r2SCAN meta-GGA predicts that SrCaPtZn intermetallic (No. 38) has a unscreened plasma energy of free electrons of 3.87 eV, a least unscreened plasma energy over polarisations of 3.06 eV, a lowest plasmon of 6.67 eV, a plasmonic quality −ε1/ε2 at 633 nm of 0.21, a sunlight absorbed by an opaque piece of 43 % and a daylight through a 10 nm film of 39 %.

r2SCAN meta-GGA predicts that rubidium neodymium vanadium oxide (Rb3NdV2O8) (No. 164) has a distance to the next valence band of 0.00 eV.

r2SCAN shifted to the HSE06 gap+SOC gives potassium thallium neptunium oxide (KTl2Np3O12) (No. 166) a refractive index at 589 nm (across c) of 2.52 and a refractive index at 589 nm (along c) of 2.25.

r2SCAN+rVV10 predicts that cesium rubidium sodium sulfide (CsRbNa2S2) (No. 99) has a calculated band gap of 2.97 eV.

r2SCAN meta-GGA predicts that vanadium palladium arsenide (V6PdAs) (No. 200) has a formation energy of -0.29 eV per atom.

r2SCAN meta-GGA gives Y3Ni2In4 intermetallic (No. 174) an electrons per atom (filled shells, In 5p) of 2.3 and a band centre from the Fermi level (filled shells, In 5p) of -2.58 eV.

r2SCAN meta-GGA gives strontium platinum silicide (SrPt3Si2) (No. 191) an elastic constant (C11) of 164 GPa, an elastic constant (C12) of 122 GPa, an elastic constant (C13) of 139 GPa, an elastic constant (C33) of 307 GPa and an elastic constant (C44) of 66.0 GPa.

r2SCAN+U gives Fr2Cu3FeF12 (C2/m) a site moments (Fe) of 4.01 μB.

r2SCAN+rVV10 gives C19H14NOPS (No. 2) an electrons per atom (filled shells, C 2p) of 2.9, a band centre from the valence band top (filled shells, C 2p) of -4.31 eV, an electrons per atom (filled shells, H 1s) of 0.7, a band centre from the valence band top (filled shells, H 1s) of -5.38 eV, an electrons per atom (filled shells, P 3p) of 1.9 and a band centre from the valence band top (filled shells, P 3p) of -5.53 eV.

r2SCAN+rVV10 predicts that Yb(H2SO4)2(HSO4)2 (No. 2) has a nearest neighbours (H–O) of 1.00 Å, a nearest neighbours (S–O) of 1.44 Å and a nearest neighbours (Yb–O) of 2.33 Å.

r2SCAN meta-GGA gives BiHgOS (No. 5) a formation energy of -0.71 eV per atom.

r2SCAN meta-GGA predicts that ZrPtSn (P63mc) has a volume of 20.6 Å³ per atom.